Calculated properties

A neutral O-site vacancy (5-fold site) in trigonal NaBa2Ta3O9 [P-3m1] (30-atom supercell) was studied in r²SCAN, where its mean outward shift of the defect site's first shell of neighbours equals 0.017 Å and its largest shift of a host atom equals 0.039 Å. Within r²SCAN, a neutral Ba vacancy in BaCaGa2Si2 [P63/mmc] (36-atom cell) is found to have a mean outward shift of the defect site's first shell of neighbours of 0.038 Å and a largest shift of a host atom of 0.071 Å. A neutral Al-site vacancy (11-fold site) in rhombohedral Ir2CoAl4 [R-3m] (28-atom supercell) was studied in r²SCAN, where its mean outward shift of the defect site's first shell of neighbours equals -0.009 Å and its largest shift of a host atom equals 0.094 Å. Within r²SCAN, a neutral Mg-on-Ni antisite in MgRuNiAl [F-43m] (32-atom cell) is found to have a mean outward shift of the defect site's first shell of neighbours of 0.101 Å and a largest shift of a host atom of 0.110 Å. Within r²SCAN, a neutral Te-on-Cd antisite (site 2 of 3) in Cd5ZnSe5Te [P3] (36-atom cell) is found to have a mean outward shift of the defect site's first shell of neighbours of 0.271 Å and a largest shift of a host atom of 0.655 Å. A neutral Pd-site vacancy (site 5 of 5) in tetragonal ZrTiPd14 [P4/mmm] (32-atom supercell) was studied in r²SCAN, where its mean outward shift of the defect site's first shell of neighbours equals -0.043 Å and its largest shift of a host atom equals 0.089 Å. A neutral Si-on-Pt antisite defect (site 2 of 3) in tetragonal Ca2MgPt4Si3 [P-4m2] (30-atom supercell) was studied in r²SCAN, where its mean outward shift of the defect site's first shell of neighbours equals 0.022 Å and its largest shift of a host atom equals 0.043 Å. A neutral Cs vacancy in Cs2BiF6 [P-3m1] (27-atom cell) was studied in r²SCAN, where its mean outward shift of the defect site's first shell of neighbours equals 0.111 Å and its largest shift of a host atom equals 0.153 Å. Within r²SCAN, a neutral Y-on-Mg antisite defect in monoclinic Mg2Y3Au3Zn [Cm] (27-atom supercell) is found to have a mean outward shift of the defect site's first shell of neighbours of 0.073 Å and a largest shift of a host atom of 0.144 Å. Within HSE, a neutral Te-site vacancy (site 6 of 6) in trigonal Mg2BeCd3Te6 [P3m1] (48-atom supercell) is found to have a mean outward shift of the defect site's first shell of neighbours of -0.329 Å and a largest shift of a host atom of 0.546 Å. A neutral Nb-site vacancy (site 1 of 4) in cubic Nb15Ru [Pm-3m] (32-atom supercell) was studied in r²SCAN, where its mean outward shift of the defect site's first shell of neighbours equals -0.124 Å and its largest shift of a host atom equals 0.124 Å. Within r²SCAN, a neutral Ga-on-Au antisite defect (4-fold site) in tetragonal Ba2Au3InGa4 [P-4m2] (30-atom supercell) is found to have a mean outward shift of the defect site's first shell of neighbours of 0.000 Å and a largest shift of a host atom of 0.040 Å. Within r²SCAN, a neutral Ba-site vacancy (9-fold site) in orthorhombic Ba6Au2Al [Fmmm] (27-atom supercell) is found to have a mean outward shift of the defect site's first shell of neighbours of -0.043 Å and a largest shift of a host atom of 1.170 Å. A neutral Ga vacancy in Au5AgGa2 [I4/mcm] (32-atom cell) was studied in r²SCAN, where its mean outward shift of the defect site's first shell of neighbours equals -0.211 Å and its largest shift of a host atom equals 1.027 Å. A neutral Ca-site vacancy (4-fold site) in triclinic Ca3Cu8Ga3 [P-1] (28-atom supercell) was studied in GGA-PBEsol (remark: doubtful: the result may have an error that comes from the set-up or the analysis), where its mean outward shift of the defect site's first shell of neighbours equals -0.204 Å. A neutral S-site vacancy (site 6 of 10) in triclinic V3S5 [P1] (32-atom supercell) was studied in r²SCAN (remark: doubtful), where its mean outward shift of the defect site's first shell of neighbours equals 0.181 Å and its largest shift of a host atom equals 0.245 Å.